DFT results

The (11-20) surface of PbAs2O6 [P-31m] (5.0 Å film) was studied in DFT (PBEsol), where its EA equals 3.60 eV.